{"compound": "Cd2GeN4Si", "space_group": "No. 121", "system": "(001) in-plane biaxial strain of +3%, no out-of-plane cell relaxation", "method": "MS-B86bl", "theoretical smallest direct gap [eV]": 0.469}